Simulation summary

formula  space group  method  computed smallest direct gap [eV]
rhombohedral AuC2N2Na  R-3  r²SCAN+rVV10  1.526
monoclinic CGe3O8  C2  GGA-PBEsol  3.414